Q: What does HSE give for Cu2O (Pn-3m) (+3% biaxial strain in the (110) plane, other dimensions held)?
A: The theoretical lowest direct band-gap energy E_dir is 1.872 eV.
As measured, unstrained Cu2O (cuprite, Pn-3m) has a band gap of 2.1 eV.

Q: What does DD-RSH-CAM give for Cd3ZnSe3Te (Cm) (+1.5% uniaxial strain along [100], other dimensions held)?
A: The theoretical lowest direct band-gap energy E_dir is 1.640 eV.

Q: What does LDA give for monoclinic Rb2TiF4Cl2 (C2/m, monoclinic)?
A: The E_form is -2.96 eV atom⁻¹.

Task: estimate the r²SCAN result for Ag2MgGeSeTe3 (Cm).
Answer: E_form -0.37 eV atom⁻¹

Q: What does PET-OMat-S (machine-learned potential) give for monoclinic tantalum platinum germanide TaPtGe (P21/m, monoclinic) (cell parameters taken from VPtGe) (remark: without LO-TO splitting)?
A: The highest-frequency Γ mode without LO–TO splitting is 271 cm⁻¹.

Task: estimate the N12 result for rhombohedral magnesium cadmium zinc oxide Mg2CdZnO4 (R-3m, rhombohedral).
Answer: G_H 79.15 GPa, Young's modulus E in the Hill approximation 204.4 GPa, elastic tensor component C11 278.3 GPa, elastic tensor component C12 105.6 GPa and elastic tensor component C13 97.37 GPa

Q: What does GGA-PBEsol give for tetragonal calcium lead telluride Ca4PbTe5 (I4/mmm, tetragonal) (remark: without LO-TO splitting)?
A: The highest-frequency Γ mode without LO–TO splitting is 186 cm⁻¹.

Q: What does GGA-PBEsol give for trigonal Ga3P2As (P3m1, trigonal) (-1.5% (0001) biaxial strain)?
A: The volume is 20.4 Å³ per atom.